compound, symmetry, method, net magnetic moment [μB/atom]
W₃Fe₅, No. 123, optB88-vdW, 1.12